PBEsol + harmonic transition-state theory on rescaled r2SCAN geometries and vibrations gives interstitial F diffusion in titanium monosilicide (TiSi) (space group Pnma) ([001] direction, where diffusivity is lowest) (remark: not checked against measurements; most of the impurity would be trapped at vacancies, so a measured diffusivity would be lower) a log10 of the diffusion coefficient in m²/s at 100 °C of -27.0, a log10 of the diffusion coefficient in m²/s at 400 °C of -17.6, a log10 of the diffusion coefficient in m²/s at 800 °C of -13.3, a diffusion E_a (local Arrhenius slope, 400 °C) of 1.55 eV and a base-10 logarithm of the Arrhenius prefactor for diffusion in m²/s at 400 °C of -6.1.
PBEsol + harmonic transition-state theory on rescaled RPBE geometries and vibrations predicts that interstitial H diffusion in cobalt metal (Co) (space group Fm-3m) (FM, without tunneling) (remark: the same calculation in RPBE missed its lab check on activation energies) has a log10 of the diffusion coefficient in m²/s at 100 °C of -14.0, a log10 of the diffusion coefficient in m²/s at 400 °C of -10.5, a log10 of the diffusion coefficient in m²/s at 800 °C of -8.9, a diffusion E_a (local Arrhenius slope, 400 °C) of 0.58 eV and a base-10 logarithm of the Arrhenius prefactor for diffusion in m²/s at 400 °C of -6.2.
r2SCAN + harmonic transition-state theory predicts that interstitial B diffusion in titanium disilicide (TiSi2) (space group Fddd) (parallel to [001], the direction of lowest diffusivity, lattice parameters ordered a < b < c) (remark: not checked against measurements) has a log10 of the diffusion coefficient in m²/s at 100 °C of -33.1, a log10 of the diffusion coefficient in m²/s at 400 °C of -21.0, a log10 of the diffusion coefficient in m²/s at 800 °C of -15.4, a diffusion E_a (local Arrhenius slope, 400 °C) of 2.01 eV and a base-10 logarithm of the Arrhenius prefactor for diffusion in m²/s at 400 °C of -5.9.
RPBE + harmonic transition-state theory on rescaled r2SCAN geometries and vibrations gives P migration by the interstitial mechanism in NiSi (space group Pnma) (at rest P takes a site of Ni and pushes that atom out, in the slowest direction, along [001]) (remark: not checked against measurements; one saddle of the network is mostly a move of host atoms, with an assumed prefactor; most of the impurity would be trapped at vacancies, so a measured diffusivity would be lower; reaching this path from the most stable site may cost more) a log10 of the diffusion coefficient in m²/s at 100 °C of -28.0, a log10 of the diffusion coefficient in m²/s at 400 °C of -18.3, a log10 of the diffusion coefficient in m²/s at 800 °C of -13.9, a diffusion E_a (local Arrhenius slope, 400 °C) of 1.59 eV and a base-10 logarithm of the Arrhenius prefactor for diffusion in m²/s at 400 °C of -6.4.
r2SCAN + harmonic transition-state theory predicts that S migration by the interstitial mechanism in CuAl2 (space group I4/mcm) (in the fastest direction, along [001]) (remark: not checked against measurements; most of the impurity would be trapped at vacancies, so a measured diffusivity would be lower) has a log10 of the diffusion coefficient in m²/s at 100 °C of -23.0, a log10 of the diffusion coefficient in m²/s at 400 °C of -15.4, a log10 of the diffusion coefficient in m²/s at 800 °C of -11.8, a diffusion E_a (local Arrhenius slope, 400 °C) of 1.27 eV and a base-10 logarithm of the Arrhenius prefactor for diffusion in m²/s at 400 °C of -5.9.
RPBE + harmonic transition-state theory on rescaled r2SCAN geometries and vibrations predicts that interstitial Br diffusion in elemental ruthenium (Ru) (space group P63/mmc) (easiest diffusion direction, lying in (001)) (remark: not checked against measurements; the small cell strains the interstitial, raising its energy; the small cell strains the saddle, raising its energy; most of the impurity would be trapped at vacancies, so a measured diffusivity would be lower) has a log10 of the diffusion coefficient in m²/s at 100 °C of -14.7, a log10 of the diffusion coefficient in m²/s at 400 °C of -11.0, a log10 of the diffusion coefficient in m²/s at 800 °C of -9.3, a diffusion E_a (local Arrhenius slope, 400 °C) of 0.60 eV and a base-10 logarithm of the Arrhenius prefactor for diffusion in m²/s at 400 °C of -6.5.
RPBE + harmonic transition-state theory on rescaled r2SCAN geometries and vibrations predicts that interstitial Cl diffusion in IrAl (space group Pm-3m) (remark: not checked against measurements; the real crystal is probably full of vacancies, unlike this ideal one; the small cell strains the interstitial, raising its energy; the small cell strains the saddle, raising its energy; most of the impurity would be trapped at vacancies, so a measured diffusivity would be lower) has a log10 of the diffusion coefficient in m²/s at 100 °C of -14.0, a log10 of the diffusion coefficient in m²/s at 400 °C of -10.8, a log10 of the diffusion coefficient in m²/s at 800 °C of -9.3, a diffusion E_a (local Arrhenius slope, 400 °C) of 0.53 eV and a base-10 logarithm of the Arrhenius prefactor for diffusion in m²/s at 400 °C of -6.8.
PBEsol + harmonic transition-state theory on rescaled r2SCAN geometries and vibrations predicts that interstitial H diffusion in dinickel silicide (Ni2Si) (space group Pnma) (over-barrier hopping only, D_min direction [100]) (remark: not checked against measurements; reaching this path from the most stable site may cost more) has a log10 of the diffusion coefficient in m²/s at 100 °C of -13.8, a log10 of the diffusion coefficient in m²/s at 400 °C of -10.3, a log10 of the diffusion coefficient in m²/s at 800 °C of -8.8, a diffusion E_a (local Arrhenius slope, 400 °C) of 0.57 eV and a base-10 logarithm of the Arrhenius prefactor for diffusion in m²/s at 400 °C of -6.1.
r2SCAN + harmonic transition-state theory predicts that an added nitrogen atom in amorphous TiSi (mean across supercells, quantum tunneling not included) (remark: not checked against measurements; a site's energy may be too low, if the glass itself settled; mostly host atoms move at a saddle, so the prefactor is poor; for H in metallic glasses such barriers are mostly above the measured ones; a learned potential made the glass; may be off by several orders of magnitude) has a log₁₀ D (D in m²/s) at 25 °C of -46.4, a log₁₀ D (D in m²/s) at 100 °C of -38.4 and a log₁₀ D (D in m²/s) at 400 °C of -24.3.